Computed values

Compound  Space group  Case  Theory  Remark  Result
CrSnTe₂  #166  hydrogen interstitial (Hᵢ)  r2SCAN+rVV10  -  H binding energy (one added atom) -1.01 eV; excess volume of the cell with one added H atom over the pristine cell 9.3 Å3; net spin moment change of the simulation cell after inserting one hydrogen atom -0.92 μ_B
GdMgAlO4  P21/c  interstitial H  r²SCAN  may include the filling of a band  H binding energy (one added atom) -2.18 eV
L12-ordered CoNi₃  -  hydrogen interstitial (Hᵢ)  r²SCAN  -  H binding energy (one added atom) -0.22 eV; excess volume of the cell with one added H atom over the pristine cell 2.4 Å3; net spin moment change of the simulation cell after inserting one hydrogen atom -0.41 μ_B; loss of net moment upon insertion of a single hydrogen atom 0.41 μ_B
In₂IrLi  #225  hydrogen interstitial (Hᵢ)  r2SCAN+rVV10  -  H binding energy (one added atom) -0.44 eV; excess volume of the cell with one added H atom over the pristine cell 4.5 Å3; net spin moment change of the simulation cell after inserting one hydrogen atom 0.00 μ_B
Au2In3  P63/mmc  interstitial H  r²SCAN  in a cell of 30 atoms  H binding energy (one added atom) -0.78 eV; excess volume of the cell with one added H atom over the pristine cell 7.3 Å3
baddeleyite-type HfO₂  -  hydrogen interstitial (Hᵢ)  r²SCAN  -  H binding energy (one added atom) -2.66 eV; excess volume of the cell with one added H atom over the pristine cell 0.9 Å3; net spin moment change of the simulation cell after inserting one hydrogen atom 1 μ_B
BiCdLi  #216  hydrogen interstitial (Hᵢ)  r2SCAN+rVV10  in a cell of 9 atoms  H binding energy (one added atom) -1.17 eV; excess volume of the cell with one added H atom over the pristine cell 3.9 Å3
MgHfB4  Immm  interstitial H  r²SCAN  -  H binding energy (one added atom) -0.82 eV; excess volume of the cell with one added H atom over the pristine cell 2.3 Å3; net spin moment change of the simulation cell after inserting one hydrogen atom 0.00 μ_B
Ba₆In₄Mg₁₉  #216  hydrogen interstitial (Hᵢ)  r²SCAN  -  H binding energy (one added atom) 0.94 eV; excess volume of the cell with one added H atom over the pristine cell -10.8 Å3; net spin moment change of the simulation cell after inserting one hydrogen atom -0.93 μ_B
GaGe₅Pt₃  #31  hydrogen interstitial (Hᵢ)  r²SCAN  -  H binding energy (one added atom) -0.32 eV; excess volume of the cell with one added H atom over the pristine cell 8.1 Å3; net spin moment change of the simulation cell after inserting one hydrogen atom 0.00 μ_B
Ni₄Pt  #87  hydrogen interstitial (Hᵢ)  r²SCAN  -  H binding energy (one added atom) -0.26 eV; excess volume of the cell with one added H atom over the pristine cell 2.9 Å3; net spin moment change of the simulation cell after inserting one hydrogen atom -0.62 μ_B; loss of net moment upon insertion of a single hydrogen atom 0.62 μ_B
Ge₃Mo₂Si₃Tc  #19  hydrogen interstitial (Hᵢ)  r²SCAN  -  H binding energy (one added atom) -1.39 eV; excess volume of the cell with one added H atom over the pristine cell 3.7 Å3; net spin moment change of the simulation cell after inserting one hydrogen atom 0.00 μ_B
GdLa₃Ni₄  #156  hydrogen interstitial (Hᵢ)  r²SCAN  -  H binding energy (one added atom) 0.98 eV; excess volume of the cell with one added H atom over the pristine cell 1.5 Å3; net spin moment change of the simulation cell after inserting one hydrogen atom 0.46 μ_B
ordered W₀.₅Mo₀.₅  #65  hydrogen interstitial (Hᵢ)  r²SCAN  -  H binding energy (one added atom) -0.69 eV; excess volume of the cell with one added H atom over the pristine cell 2.8 Å3; net spin moment change of the simulation cell after inserting one hydrogen atom 0.00 μ_B
N₃Ti₂V  #71  hydrogen interstitial (Hᵢ)  r²SCAN  -  H binding energy (one added atom) -2.21 eV; excess volume of the cell with one added H atom over the pristine cell 4.2 Å3; net spin moment change of the simulation cell after inserting one hydrogen atom 0.56 μ_B
Ni8Zn3Si13  R-3  interstitial H  r²SCAN  -  H binding energy (one added atom) -0.95 eV; excess volume of the cell with one added H atom over the pristine cell 3.3 Å3; net spin moment change of the simulation cell after inserting one hydrogen atom 0.00 μ_B
FeGa₃Ni₈  #123  hydrogen interstitial (Hᵢ)  r²SCAN  -  H binding energy (one added atom) 0.41 eV; excess volume of the cell with one added H atom over the pristine cell 1.8 Å3; net spin moment change of the simulation cell after inserting one hydrogen atom -0.93 μ_B; loss of net moment upon insertion of a single hydrogen atom 0.93 μ_B
InPt₃Sn₅  #44  hydrogen interstitial (Hᵢ)  r²SCAN  -  H binding energy (one added atom) -1.03 eV; excess volume of the cell with one added H atom over the pristine cell 6.6 Å3
ZnWN2  P63/mmc  interstitial H  r²SCAN  may include the filling of a band  H binding energy (one added atom) -1.70 eV
CaSb₄TeY₄  #87  hydrogen interstitial (Hᵢ)  r²SCAN  in a cell of 10 atoms  H binding energy (one added atom) -1.07 eV; excess volume of the cell with one added H atom over the pristine cell 1.4 Å3
ReB3  R-3m  interstitial H  r²SCAN  -  H binding energy (one added atom) -0.64 eV; excess volume of the cell with one added H atom over the pristine cell 4.5 Å3; net spin moment change of the simulation cell after inserting one hydrogen atom 0.00 μ_B
WOsB4  Pmmn  interstitial H  r²SCAN  -  H binding energy (one added atom) -1.26 eV; excess volume of the cell with one added H atom over the pristine cell 2.5 Å3; net spin moment change of the simulation cell after inserting one hydrogen atom 0.00 μ_B
AlAu₆Li₅  #10  hydrogen interstitial (Hᵢ)  r²SCAN  -  H binding energy (one added atom) -0.08 eV; excess volume of the cell with one added H atom over the pristine cell 2.0 Å3; net spin moment change of the simulation cell after inserting one hydrogen atom 0.00 μ_B
AlCo₃Sc₂  #194  hydrogen interstitial (Hᵢ)  r²SCAN  in a cell of 12 atoms  H binding energy (one added atom) 0.15 eV; excess volume of the cell with one added H atom over the pristine cell 3.1 Å3